DFT results

Crystal  Symmetry  System  Functional  Remark  Result
Nb4AsP3  No. 8  substitutional carbon impurity at the arsenic site (site 1 of 2), 1 in every 4 substituted  PET-OMat-S (machine-learned potential)  -  substitutional energy 2.02 eV
Nb3CN2  No. 155  substitutional hafnium impurity at the niobium site (site 1 of 2), 1 in every 24 substituted  MVS  -  density of states within about 0.4 eV of the Fermi energy 0.351 states/eV per atom
PdAl4Si  No. 141  (110) face, 4.2 Å thick  r2SCAN  -  ⟨d_NN⟩ 2.493 Å; separation of the film's two opposite outermost atomic planes 2.445 Å; shortest interatomic distance 2.430 Å
PtAu3  No. 166  (11-20) face, 5.7 Å thick  HSE06  -  density of states within about 0.2 eV of the Fermi energy 0.331 states/eV per atom
Sn3Si8C3  No. 8  -  r2SCAN  -  unit-cell parameter a 6.008 Å; lattice constant b 3.469 Å; unit-cell parameter c 25.16 Å
ZrPd6Au2  No. 12  -  EAM (force field)  without LO-TO splitting  highest Γ-point phonon frequency 208 cm⁻¹
RuIrCu  P4/nmm  (100) surface, 10.7 Å film  PBEsol  -  surface formation energy 2.95 J/m2
Ag5Cu3  No. 12  -  r2SCAN  -  unit-cell parameter a 9.526 Å; lattice constant b 2.863 Å; unit-cell parameter c 9.284 Å
HfPt7  No. 12  neutral missing hafnium atom, 32-atom supercell  HSE03  -  density of states within about 0.4 eV of the Fermi energy 0.710 states/eV per atom
WTiC2  No. 157  substitutional niobium impurity at the titanium site (3-fold site), 1 in every 9 substituted  r2SCAN  -  density of states within about 0.4 eV of the Fermi energy 0.417 states/eV per atom
Bi2Sb2S3Te3  Pm  sheet, 1 layer  r2SCAN+D3(BJ)  -  cleavage energy E_cl 0.28 J/m2
La2Sb  No. 129  neutral missing lanthanum atom (5-fold site), supercell of 24 atoms, under lanthanum-rich conditions  TPSS  doubtful: it includes the strain energy of another functional's geometry  formation energy E_f 2.58 eV
In2Ga2Al3As7  Cm  Mg substituting for Al (site 3 of 3), 1 in 9  HSE06  -  computed largest gap near E_F 1.055 eV; computed energy gap between occupied and unoccupied states 0.000 eV
Rh5Ni  No. 123  (110) face, 7.5 Å thick  HSE06  -  density of states within about 0.2 eV of the Fermi energy 1.500 states/eV per atom
Ga6AlP3As4  Imm2  neutral Al-on-P antisite (site 3 of 3), 28-atom cell, from the pure elements  WC  doubtful: it includes the strain energy of another functional's geometry  formation energy E_f 2.72 eV
In2TeSe  No. 8  isolated sheet, 1 monolayer  rVV10  -  m_e* 0.37 mₑ